When GeSnTe₂ (space group Pmn2₁, orthorhombic) (under 3 GPa pressure) is calculated with rev-vdW-DF2, the largest Ge–ligand distance in the first coordination shell is 2.811 Å and the volume change is -8.355 %. We ran GGA-PBEsol on Fe2CoNi (space group P4/mmm) (+1% biaxial strain in the (001) plane, other dimensions held) and found that its D(E) averaged from about 0.2 eV below to about 0.2 eV above E_F is 1.240 states/eV per atom, its spin polarization around the Fermi energy is -73.02 % and its maximum local spin moment is 2.826 μ_B.